ZrC (space group Fm-3m), in tension along [111], other stresses relaxed by r2SCAN → distance between the Zr-C neighbours that the load stretches most (at 12.5% tensile strain) 2.430 Å, distance between the Zr-C neighbours that the load stretches most (at 15% tensile strain) 2.448 Å